DFT results

Ca3SiS in P3m1, #156, at 2 GPa
functional: HSE06@PBE
calculated energy band gap: 1.48 eV

HSnPS3, isolated sheet
functional: HSEsol
calculated energy band gap: 2.79 eV

Zn4GeSiO8 in P3m1, #156
functional: HSE06@PBE
calculated energy band gap: 3.83 eV

CdInAlO4 in R3m, #160
functional: PBEsol
calculated energy band gap: 1.00 eV

TaSbO5 in I4mm, #107
functional: PBEsol
calculated energy band gap: 1.69 eV

Ca4Al2Mn2O11 in P4/mmm
functional: r2SCAN
remark: not the ground state; doubtful: the gap is so narrow that the bands may be crossed or inverted
calculated energy band gap: 0.11 eV

HfO2 in P42/nmc, #137
functional: PBE+D3(BJ)
calculated energy band gap: 4.67 eV
measured: HfO2 (phase not stated): band gap = 6.0 eV (gate dielectric)

rhombohedral CsGeBr3, -2% biaxial strain in the (0001) plane
functional: GW (G0W0 from PBE)
calculated energy band gap: 2.61 eV

3C-SiC in F-43m, #216, +1% biaxial strain in the (001) plane, other dimensions held
functional: HSE06@PBE
calculated energy band gap: 2.20 eV
measured: unstrained SiC (cubic, F-43m): band gap = 2.39 eV (300 K)

3R-MoS2, at 0.5 GPa
functional: GW (G0W0 from PBEsol)
calculated energy band gap: 1.08 eV

Sr2BiNbO6 in I4/m, #87, at 7.5 GPa
functional: PBE
calculated energy band gap: 1.97 eV

TiSnTaTe6, isolated sheet
functional: SCAN
calculated energy band gap: 0.00 eV

Al3Ga3WO12 in R3, at 6 GPa
functional: PBE
calculated energy band gap: 3.12 eV

Ni2Cu3 in C2/m, -1.5% biaxial strain in the (001) plane
functional: r2SCAN
calculated energy band gap: 0.00 eV

Bi2LuAlO6 in R3, #146
functional: HSE06@PBE
calculated energy band gap: 4.36 eV

Li3PSeS3 in Ama2, #40
functional: HSE06
calculated energy band gap: 3.52 eV